Computed values

transition-state theory on HSE06-D3(BJ)//r²SCAN+rVV10 run on a-TiO2 with an OH site density of 4.1 sites/nm², reaction O-H* + Hf(NMe2)4 → O-Hf(NMe2)3* + HNMe2 (Hf(NMe2)4 = tetrakis(dimethylamido)hafnium), 1.46 nm² periodic slab, gas held at 10 Pa (remark: r2SCAN+rVV10 missed its lab check on sticking probabilities; one patch of a glass that a learned potential made) finished: log10 of the reverse rate constant in s⁻¹ at 250 °C = 3.1, log10 of the fraction of impinging molecules that react at 250 °C = 0.0
RPBE run on S-decorated asymmetric Σ75 (3 -4 0)/(2 -11 10) grain boundary (52.2°) in bcc Mo, lowest-energy configuration from the search, coverage 2.69 nm⁻² (remark: not checked against measurements) finished: ΔE_seg averaged per solute atom, reference most stable site in bulk Mo (negative = bound) = -2.63 eV